Simulation summary

Cu2GeO3 (space group Cc) / r2SCAN / net magnetic moment μ: 0.00 Bohr magnetons per atom
K2S3O6 (space group Pnma), (011) face / r2SCAN / γ_surf: 0.18 J m⁻²
V3CAs (space group Cmcm) / r2SCAN / calculated energy band gap: 0.00 eV
Ag2LiCl3 (space group P-3m1) / the RPA on the volume (on r2SCAN's orbitals) / RPA equilibrium volume: 19.65 Å^3/atom